Simulation summary

DFT (PBEsol) predicts that C15 CaPt<sub>2</sub> (at 1.5 GPa) has a density of states within about 0.2 eV of the Fermi energy of 0.706 states/eV per atom.

DFT-LDA predicts that TiMoSe3Te [P3m1] has a density of states within about 0.2 eV of the Fermi energy of 0.309 states/eV per atom.

DFT-LDA gives CdGeO<sub>2</sub>Br<sub>2</sub> [Pmm2] (at 1.5 GPa) (remark: doubtful) a density of states within about 0.2 eV of the Fermi energy of 0.043 states/eV per atom.

DFT (PBEsol) predicts that Ti<sub>2</sub>TaHfSi<sub>4</sub> (titanium tantalum hafnium silicide) [Pmmm] (ε<sub>biax</sub> = +1% in the (001) plane) has a density of states within about 0.2 eV of the Fermi energy of 0.560 states/eV per atom, an elastic strain energy of 1.649 meV per atom and an average in-plane stress (tensile positive) of 1.658 GPa.